Simulation summary

- a-HfO$_{2}$ with a La$_{3}$Si overlayer: r2SCAN with HSE06 band edges (remark: a learned potential made the glass; doubtful) Φ$_{Bp}$ 4.63 eV